DFT results

When the (110) RhRuTiZn surface [P4mm] (6.5 Å film) is calculated with r2SCAN, the WF is 4.7 eV. When a (110) film of MgNbCo2 (about 9 Å thick, with Ni for the outermost Co) is calculated with r2SCAN (remark: doubtful), the WF is 4.2 eV. We ran r2SCAN on the (010) AlBa2Zn2 surface [C2/m] (9.9 Å film) and found that its WF is 2.5 eV. When the (11-20) GaNiPtSc surface [P-6m2] (4.1 Å film) is calculated with HSE06, the WF is 4.3 eV. When the (0001) Pt6SiY2 surface [R-3m] (17.3 Å film) is calculated with r2SCAN, the WF is 4.8 eV. We ran mBEEF on the (100) MnScSi surface [P4/nmm] (9.4 Å film) (remark: doubtful) and found that its WF is 3.9 eV. We ran r2SCAN on the (100) CoFeGa surface [I4mm] (5.7 Å film) and found that its WF is 4.1 eV. When the (110) InLaMgZn surface [F-43m] (12.8 Å film) is calculated with r²SCAN+SOC, the WF is 3.7 eV. We ran HSEsol on the (11-20) surface of Mg4Pt2InAl [P-6m2] (11.2 Å film) and found that its WF is 4.3 eV. When a 2D sheet of NbS2 [P-6m2] (1 layer) is calculated with vdW-DF-C09, the WF is 6.1 eV. We ran PBEsol on the (10-10) surface of Ti5Ni7 [P-3m1] (8.2 Å film) and found that its WF is 4.2 eV. We ran PBEsol on the (100) Ag7Al surface [I4/mmm] (4.0 Å film) and found that its WF is 4.5 eV. When the (001) NbNiO4 surface [C2/m] (12.2 Å film) is calculated with optPBE-vdW (remark: doubtful), the WF is 6.4 eV. When the (100) FeRu3Sc4 surface [I4/mmm] (6.7 Å film) is calculated with HSE06, the WF is 4.1 eV. We ran r2SCAN on the (10-10) surface of Y2SnC [P63/mmc] (9.3 Å film) and found that its WF is 2.9 eV. When the (0001) NbNi3 surface [P63/mmc] (8.5 Å film) is calculated with r2SCAN, the WF is 4.9 eV. We ran r2SCAN on the (001) C4NbZr4 surface [I4/m] (4.7 Å film) and found that its WF is 3.3 eV. When the (110) Au4Si surface [I-42m] (8.0 Å film) is calculated with PBEsol, the WF is 4.6 eV. When the (11-20) surface of HfTaVC2 [R3m] (9.3 Å film) is calculated with HSE03, the WF is 3.2 eV. When the (001) Au4Sc surface [I4/m] (6.0 Å film) is calculated with r²SCAN+SOC, the WF is 4.3 eV. We ran PBEsol on a (001)-oriented film of O3SiV (about 10 Å thick (on the ordered crystal's own axes), with S for the outermost O) and found that its WF is 3.8 eV. When the (110) surface of Ti3MoRh2 [P4/mmm] (8.8 Å film) is calculated with r2SCAN, the WF is 4.3 eV. We ran BEEF-vdW on the (001) surface of In2Sn [C2/m] (6.5 Å film) and found that its WF is 4.3 eV. When the (10-10) surface of TiNiSi [P-62m] (20.9 Å film) is calculated with HISS, the WF is 3.5 eV. We ran PBEsol on a (010)-oriented film of C2La2O (about 9 Å thick (on the ordered crystal's own axes)) and found that its WF is 2.3 eV. When the (110) Ag3Cu surface [P4/mmm] (8.0 Å film) is calculated with WC, the WF is 4.1 eV. When the (010) surface of ZrPd2Si2 [Cmc21] (22.4 Å film) is calculated with PBEsol, the WF is 4.4 eV. When the (101) surface of Ti3Rh2Pd [P4/mmm] (11.2 Å film) is calculated with PBEsol, the WF is 4.1 eV. We ran v2-sregTM on the (110) AlIrMgTi surface [F-43m] (13.1 Å film) and found that its WF is 4.1 eV. When the (100) CoMnZn2 surface [I4/mmm] (5.5 Å film) is calculated with LDA, the WF is 4.0 eV. When the (10-10) Co3GaSc2 surface [P63/mmc] (4.3 Å film) is calculated with HSE06, the WF is 3.3 eV. We ran vdW-DF-cx on a 2D sheet of Hf2S4Se2Ta [C2/m] (3 layers) and found that its WF is 5.3 eV.